Computed values

K2AuCoO4 (Amm2), (0 1 0) slab, 4.4 Å film by DFT-HSE06 -> ionization potential (IP) 4.6 eV
ordered Mg0.2Hg0.8Se (I-4m2), (1 0 0) slab, 4.3 Å film by DFT-HSE06 -> ionization potential (IP) 6.0 eV